According to HSE03, a thin film exposing the (001) face of ZnInGa (about 12 Å thick (on the ordered crystal's own axes)) (remark: doubtful) has an electronic density of states near the Fermi level (within about 0.2 eV) of 0.333 states/eV per atom.
According to hybrid DFT (HSE06), Pd₃AuBi₆Sb₂(0001) (R-3) (11.9 Å film) has an electronic density of states near the Fermi level (within about 0.2 eV) of 0.492 states/eV per atom.
At the DFT (r2SCAN) level, Au₇In₆Sb₂(0001) (P-3m1) (18.7 Å film) (remark: doubtful) shows an electronic density of states near the Fermi level (within about 0.2 eV) of 0.390 states/eV per atom.
At the rMS-RPBEl level, a thin film exposing the (001) face of InSe (about 9 Å thick, with Al for the outermost In) shows an electronic density of states near the Fermi level (within about 0.2 eV) of 0.441 states/eV per atom.
According to hybrid DFT (HSE06), the (010) surface of TiNbNi (Ima2) (6.1 Å film) has an electronic density of states near the Fermi level (within about 0.2 eV) of 0.709 states/eV per atom.
At the DFT (r2SCAN) level, the (010) surface of Y2PtSi (Amm2) (7.9 Å film) shows an electronic density of states near the Fermi level (within about 0.2 eV) of 0.756 states/eV per atom.
At the DFT (r2SCAN) level, TiNb₂Ga₄ (I4/mmm) shows an electronic density of states near the Fermi level (within about 0.2 eV) of 0.281 states/eV per atom.
According to LDA+U, a (10-10) film of WTi2O6 (about 13 Å thick (on the ordered crystal's own axes), with Nb for the outermost Ti) has an electronic density of states near the Fermi level (within about 0.2 eV) of 0.514 states/eV per atom.
According to rev-vdW-DF2, BaPtIn3 (I4mm) has an electronic density of states near the Fermi level (within about 0.2 eV) of 0.519 states/eV per atom.
At the rMS-RPBEl level, Ta₂Mo(110) (I4/mmm) (4.5 Å film) (remark: doubtful) shows an electronic density of states near the Fermi level (within about 0.2 eV) of 1.214 states/eV per atom.
According to HISS+SOC, SnSb₃ (R-3m) has an electronic density of states near the Fermi level (within about 0.2 eV) of 0.245 states/eV per atom.
At the DFT-PBEsol level, the (10-10) surface of Ta2Fe3Ga (P63/mmc) (8.3 Å film) shows an electronic density of states near the Fermi level (within about 0.2 eV) of 1.097 states/eV per atom, a spin polarization near the Fermi level of -11.24 % and a maximum spin magnetic moment on a single atom of 2.275 μB.
According to DFT-PBEsol, Pd₆ZnSi(100) (I4/mmm) (6.1 Å film) (remark: doubtful) has an electronic density of states near the Fermi level (within about 0.2 eV) of 0.791 states/eV per atom.
At the DFT (r2SCAN) level, LuSn₂ (Cmcm) shows an electronic density of states near the Fermi level (within about 0.2 eV) of 0.386 states/eV per atom.
At the vdW-DF-C09 level, Cr₂Rh₃Zn (P4/mmm) shows an electronic density of states near the Fermi level (within about 0.2 eV) of 1.076 states/eV per atom, a spin polarization near the Fermi level of 80.58 % and a maximum spin magnetic moment on a single atom of 2.332 μB.
According to DFT-PBEsol, LaPt₂Zn₄(100) (P4₂/mnm) (11.3 Å film) (remark: doubtful) has an electronic density of states near the Fermi level (within about 0.2 eV) of 0.566 states/eV per atom.
According to DFT (LDA), Ni₃Al(10-10) (P6₃/mmc) (8.7 Å film) has an electronic density of states near the Fermi level (within about 0.2 eV) of 1.153 states/eV per atom, a spin polarization near the Fermi level of -15.33 % and a maximum spin magnetic moment on a single atom of 0.155 μB.
At the DFT (r2SCAN) level, Ti₃TaC₂N₂ (R-3m) shows an electronic density of states near the Fermi level (within about 0.2 eV) of 0.354 states/eV per atom.
According to BEEF-vdW, Mg₂YGa₄(001) (C2/c) (14.4 Å film) has an electronic density of states near the Fermi level (within about 0.2 eV) of 0.451 states/eV per atom.
According to optPBE-vdW, a thin film exposing the (110) face of Ru₂AuAl₃ (about 11 Å thick (on the ordered crystal's own axes), with Mg for the outermost Al) has an electronic density of states near the Fermi level (within about 0.2 eV) of 0.739 states/eV per atom.
According to HSE12+SOC, TiWCr₂N₂(110) (P4mm) (6.2 Å film) has an electronic density of states near the Fermi level (within about 0.2 eV) of 0.350 states/eV per atom.
At the BEEF-vdW level, Zr₂Ni₇ (C2/m) shows an electronic density of states near the Fermi level (within about 0.2 eV) of 0.846 states/eV per atom.
According to DFT-PBEsol, a thin film exposing the (110) face of LaAlGe (about 8 Å thick, with In for the outermost Al) has an electronic density of states near the Fermi level (within about 0.2 eV) of 0.504 states/eV per atom.
At the DFT (r2SCAN) level, the (100) surface of LaPtRhGe2 (P4/nmm) (8.5 Å film) shows an electronic density of states near the Fermi level (within about 0.2 eV) of 0.620 states/eV per atom.
According to WC, ordered HfAs₀.₅P₀.₅ (P6₃/mmc) has an electronic density of states near the Fermi level (within about 0.2 eV) of 0.228 states/eV per atom.
According to DFT-PBEsol, C40 TiSi₂(0001) (4.4 Å film) has an electronic density of states near the Fermi level (within about 0.2 eV) of 0.763 states/eV per atom.
At the HISS level, V₅Au(100) (Cmmm) (8.7 Å film) shows an electronic density of states near the Fermi level (within about 0.2 eV) of 0.643 states/eV per atom.
According to rev-vdW-DF2, La₂Ru₂Al(100) (Immm) (8.0 Å film) has an electronic density of states near the Fermi level (within about 0.2 eV) of 0.690 states/eV per atom.
At the DFT (r2SCAN) level, DyNi₂Si₂ (I4/mmm) shows an electronic density of states near the Fermi level (within about 0.2 eV) of 1.656 states/eV per atom, a spin polarization near the Fermi level of -64.89 % and a maximum spin magnetic moment on a single atom of 4.792 μB.
At the HSE03 level, Ir₄Ni₅(110) (I4/mmm) (5.5 Å film) shows an electronic density of states near the Fermi level (within about 0.2 eV) of 1.248 states/eV per atom.
According to HISS, Hf₃TiIn(001) (Cmcm) (6.5 Å film) has an electronic density of states near the Fermi level (within about 0.2 eV) of 0.875 states/eV per atom.
According to DFT (LDA), AgAuTe (C2/m) has an electronic density of states near the Fermi level (within about 0.2 eV) of 0.182 states/eV per atom.